[PBEsol] CaIrO3-type magnesium metasilicate, ε_biax = -3% in the (001) plane: 50th-percentile optical transition energy = 13.47 eV, energy difference ΔE with respect to the unstrained lattice = 26.09 meV atom⁻¹, average in-plane stress (tensile positive) = -17.53 GPa
[PET-OMAD-S (machine-learned potential)] Hg₂Cd₃Te₅ (space group R3m): formation energy from the elements = -0.3 eV/atom
[r2SCAN] Ti₇CoCu₈ (space group Pmm2), [001] axis strained by +3%, remaining dimensions unchanged: theoretical energy band gap = 0.0 eV
[r2SCAN] Ag2HgSnS2Te2 (space group Aem2): 50th-percentile optical transition energy = 3.234 eV